First-principles data

DD-r2SCAN run on ferroelectric orthorhombic HfO2, C atom occupying an O lattice site, in its lowest form at each charge (remark: not checked against measurements) finished: (-/2-) thermodynamic transition level above the valence band edge = 3.63 eV, pressure dependence of the (-1/-2) level above EV, d(ET − EV)/dP = 20 meV/GPa, d[EC − ε(-1/-2)]/dP = -9 meV/GPa
HSE06 on r2SCAN geometries run on amorphous In-Ga-Zn-O (In:Ga:Zn = 5:1:6), Zn atom (bonded to 5 O; 2.47 Å from the defect) at an O vacancy holding two H (charge +2; as one H on metal and a hydroxyl; the missing O was bonded to 2 In and 1 Ga; nearest metals Ga at 1.7 Å, In at 2.1 Å, Zn at 3.2 Å, In at 3.3 Å and Zn at 3.4 Å) (remark: such values missed their lab check; a learned potential made the glass) finished: QCC C_Q for Zn-67 = -22.6 MHz
scalar-relativistic ωB97M-V run on isolated neutral Cr–Cu atom pair, lowest electronic state found, relative to the separate atoms (remark: not checked against measurements) finished: interatomic potential at 2 Å = -0.715 eV, interatomic potential at 2.2 Å = -1.356 eV
a mean-field microkinetic model on rev-vdW-DF2 (worse than guessing on published processes) run on thermal atomic layer deposition of Mo on Mo(110) using Mo(PF3)6, HI and H2, pulsed in that order, doses: 10 Pa for 2 s then 100 Pa for 10 s then 100 Pa for 10 s, with 5 s purges (remark: this model missed its lab check; no growth of Mo; that may be false, as this functional puts deposition too far uphill) finished: net number of Mo atoms deposited per unit area per cycle at 200 °C = 0.00 atoms/nm², net number of Mo atoms deposited per unit area per cycle at 300 °C = 0.00 atoms/nm², net number of Mo atoms deposited per unit area per cycle at 400 °C = 0.00 atoms/nm²
HSE06 on r2SCAN geometries run on amorphous In-Ga-Zn-O (In:Ga:Zn = 2:3:1), H atom (neighbours Zn at 1.85 Å (which has 5 O), Zn at 1.86 Å (4 O); nearest O at 2.57 and 2.58 Å) with the most spin in its sphere at interstitial H (charge 0; as H on metal; nearest metals Zn at 1.9 Å, Zn at 1.9 Å, In at 2.8 Å, In at 3.0 Å and Ga at 3.2 Å) (remark: a learned potential made the glass; this form is never the stable one in HSE06) finished: ¹H Fermi contact hyperfine coupling = 899 MHz, weakest principal hyperfine coupling to the hydrogen-1 nucleus = 897 MHz, ¹H HFCC (intermediate-magnitude principal component) = 898 MHz, principal hyperfine parameter Aii of ¹H (largest in magnitude) = 903 MHz
ωB97M-V with measured sublimation enthalpies and rev-vdW-DF2's formation energy of the solid run on overall reaction Mo(PF3)6 (g) + Si2H6 (g) → MoSi2 (s) + 6PF3 (g) + 3H2 (g) (remark: this method missed its lab check) finished: reaction enthalpy ΔH at T = 298 K = 0.32 eV
ωB97X-D3(BJ) run on gaseous HfEt(NMe2)⁺, doublet, rearranged, cation of: (dimethylamido)(ethyl)hafnium finished: shortest Hf–C interatomic distance = 2.134 Å, hafnium–nitrogen distance = 1.938 Å
r2SCAN molecular dynamics run on bare Pt(111), one impact of a neutral 6.8 eV Xe atom, incident at 30° from the normal, on a line that passes 0.53 Å from Pt at the top and 0.58 Å from Pt 2.3 Å below the top, slab at 0 K, depths below the host's highest atom, negative above it (remark: one trajectory, not a mean) finished: kinetic energy of the projectile at t = 1.3 fs = 6.86 eV, kinetic energy of the projectile at t = 24 fs = 6.90 eV, kinetic energy of the projectile at t = 44.4 fs = 6.88 eV, kinetic energy of the projectile at t = 65 fs = 6.55 eV, kinetic energy of the projectile at t = 86.6 fs = 5.11 eV, kinetic energy of the projectile at t = 107.6 fs = 1.05 eV
PBEsol ΔSCF on r2SCAN+rVV10 geometries run on silicon (100) surface in the 2×1 reconstruction with one chlorine atom bonded to each dimer atom, surface Si atom (bonded to 3 Si, and to C of the adsorbate; 1.8 Å below the adsorbate-free surface's top heavy atom) beside reacted 3-hexyne (turned into C6H10Cl (with Cl from the slab, on Si)), coverage 0.85 per nm² (remark: other products may be lower) finished: silicon 2p3/2 ionisation energy referred to the adsorbate-free surface's vacuum level after calibration against a single measured line = 105.25 eV, Si 2p3/2 CLS relative to the substrate component = 0.25 eV
ωB97M(2)//PBE0-D3(BJ) run on gas-phase reaction Mg(OtBu)2 → Mg(OH)(OtBu) + Me2C=CH2 (remark: not checked against measurements) finished: enthalpy of activation, ΔH‡, at T = 298 K for one step = 263.4 kJ mol⁻¹
transition-state theory on ωB97M-V//r2SCAN+rVV10 run on amorphous Si3N4 with 4.3 NH2 and 4.3 NH per nm², reaction [C4H7O2]* + Mo(CO)6 → [C4H7O2]Mo(CO)5* + CO at a full inhibitor layer of butanoic acid (bound by nPrCOOH + NH2* → C4H7O2* + NH3; 4.3 per nm²), less one molecule per cell,, 1.16 nm² cell, gas at 10 Pa (remark: not checked against measurements; its edge-sharing tetrahedra may be unusually reactive; one patch of a glass that a learned potential made; the slab has a lower form; with estimated vibrations) finished: log₁₀ of the net reaction rate per surface site (s⁻¹) at 150 °C, side reactions ignored = -8.7, log₁₀ of the net reaction rate per surface site (s⁻¹) at 250 °C, side reactions ignored = -7.1, log₁₀ of the net reaction rate per surface site (s⁻¹) at 350 °C, side reactions ignored = -6.0
harmonic transition-state theory on optB88-vdW//rev-vdW-DF2 run on reaction RuCp2* → Ru(cyclo[CCHCHCHCH])(Cp)* + H* on Ru(0001) precovered with 10.1 H per nm², 1.59 nm² cell (remark: the same calculation in rev-vdW-DF2 missed its lab check on clean surfaces' barriers; the search may have missed a lower arrangement of the layer; may be too fast, as any rise to the separated fragments isn't counted) finished: base-10 logarithm of the forward reaction rate constant in s⁻¹ at 200 °C = 11.9, base-10 logarithm of the forward reaction rate constant in s⁻¹ at 300 °C = 12.1, base-10 logarithm of the forward reaction rate constant in s⁻¹ at 400 °C = 12.2
rev-vdW-DF2 run on NH on (131)-oriented C54 TiSi2 with a mixed Si/Ti terminating layer (crystal axes chosen so that a < b < c) (remark: this method missed its lab check) finished: formation energy (reference species: NH3(g), H2(g)) = -1.26 eV
r2SCAN molecular dynamics run on monolayer of MoS2, with one top S in 16 missing, recoil ejection of S from the surface, kick along the outward normal to the S atom, which has 3 S-Mo bonds to the surface and is outermost, 1.40 nm² cell at 0 K, one trajectory after a recoil of 6.603 eV finished: magnetisation integrated within the S's atomic spheres at t = 8.73 fs = 0.00 μ_B, magnetisation integrated within the S's atomic spheres at t = 19.5 fs = 0.00 μ_B, magnetisation integrated within the S's atomic spheres at t = 34.84 fs = 0.00 μ_B, magnetisation integrated within the S's atomic spheres at t = 54.41 fs = 1.00 μ_B, magnetisation integrated within the S's atomic spheres at t = 84.14 fs = 1.08 μ_B
ωB97M-V//ωB97X-D3(BJ) run on gaseous CoO2⁻, anion of: cobalt dioxide finished: ground state multiplicity M = 5
optB86b-vdW on r2SCAN geometries run on Al3Sc (Pm-3m), Pd on Al's site (remark: not checked against measurements) finished: E_sol(Pd), μ_Pd = E_bulk(Pd), μ_Al = E_bulk(Al) = -1.20 eV